Calculated properties

According to HSEsol, the Sn-Sn pair (SnHf–SnHf) in monoclinic hafnium(IV) oxide (most favourable atomic arrangement for each defect charge) (remark: the supercell may bias an open shell's anisotropy; not checked against measurements) has a P_min (q = +1, EF at VBM), lowest principal value of the elastic dipole tensor Pij (P > 0 for expansion) of -4.1 eV, a P2 (principal elastic dipole components ordered P1 ≤ P2 ≤ P3, positive = expansive), q = +1, EF = E_VBM of 1.3 eV and a largest principal elastic dipole component, q = +1, Fermi level referenced to and set at the VBM (positive sign for lattice dilation) of 4.6 eV.
According to HSE06, the Sc-F pair (Sc_Si–F_i) in 4H-carborundum (most favourable atomic arrangement for each defect charge) (remark: not checked against measurements) has an algebraically smallest eigenvalue of Pij, the elastic dipole tensor, in the 0 charge state (positive if the crystal expands) of 24.5 eV, a P2 (q = 0), elastic dipole tensor eigenvalue with P1 ≤ P2 ≤ P3 (positive for expansion) of 24.7 eV and a maximum eigenvalue of the elastic dipole tensor Pij for q = 0 (positive = expansive) of 35.7 eV.
According to r2SCAN, Ta on Zr's site next to Y on Zr's site in monoclinic ZrO2 in P21/c (in its lowest form at each charge) (remark: the supercell may bias an open shell's anisotropy; not checked against measurements) has a P_min (q = -1, EF at VBM), lowest principal value of the elastic dipole tensor Pij (P > 0 for expansion) of 2.2 eV, a P2 (principal elastic dipole components ordered P1 ≤ P2 ≤ P3, positive = expansive), q = -1, EF = E_VBM of 3.5 eV and a largest principal elastic dipole component, q = -1, Fermi level referenced to and set at the VBM (positive sign for lattice dilation) of 7.4 eV.
According to DD-r2SCAN, the Ca-Ge pair (CaGa–GeGa) in wurtzite gallium mononitride (most favourable atomic arrangement for each defect charge) (remark: not checked against measurements) has a P_min (q = +1, EF at VBM), lowest principal value of the elastic dipole tensor Pij (P > 0 for expansion) of 9.5 eV, a P2 (principal elastic dipole components ordered P1 ≤ P2 ≤ P3, positive = expansive), q = +1, EF = E_VBM of 15.0 eV and a largest principal elastic dipole component, q = +1, Fermi level referenced to and set at the VBM (positive sign for lattice dilation) of 15.3 eV.